First-principles data

Ag3PSe4 [Pmn2_1]
functional: r2SCAN
remark: signs depend on the cell's orientation
second-harmonic coefficient (d32): 20.2 pm/V
second-harmonic coefficient (d33): -10.5 pm/V
second-harmonic coefficient (d31): 8.64 pm/V

Cu3NbSeS3 [R3m]
functional: r2SCAN
remark: signs depend on the cell's orientation
second-harmonic coefficient (d33): 8.54 pm/V
second-harmonic coefficient (d31): -7.36 pm/V
second-harmonic coefficient (d22): -5.27 pm/V

lanthanum yttrium oxide [C2]
functional: r2SCAN
remark: signs depend on the cell's orientation
second-harmonic coefficient (d16): -0.65 pm/V
second-harmonic coefficient (d23): 0.25 pm/V
second-harmonic coefficient (d22): 0.19 pm/V
second-harmonic coefficient (d14): 0.00 pm/V

ordered Mg0.5Zn0.5Te [P-4m2]
functional: r2SCAN
remark: signs depend on the cell's orientation
second-harmonic coefficient (d31): -24.9 pm/V

boron nitride [Fmm2]
functional: r2SCAN
remark: signs depend on the cell's orientation
second-harmonic coefficient (d33): 14.6 pm/V
second-harmonic coefficient (d31): -14.3 pm/V
second-harmonic coefficient (d32): -1.74 pm/V

Na2Ga2GeS6 [Fdd2]
functional: r2SCAN
remark: signs depend on the cell's orientation
second-harmonic coefficient (d31): 4.83 pm/V
second-harmonic coefficient (d32): -3.25 pm/V
second-harmonic coefficient (d33): 1.82 pm/V

IrSF [P3m1]
functional: r2SCAN
remark: signs depend on the cell's orientation
second-harmonic coefficient (d22): 48.0 pm/V
second-harmonic coefficient (d33): -30.6 pm/V
second-harmonic coefficient (d31): 20.6 pm/V

Ge3(PO4)F3 [R3]
functional: r2SCAN
remark: signs depend on the cell's orientation
second-harmonic coefficient (d33): -0.72 pm/V
second-harmonic coefficient (d11): -0.56 pm/V
second-harmonic coefficient (d31): 0.30 pm/V
second-harmonic coefficient (d22): -0.01 pm/V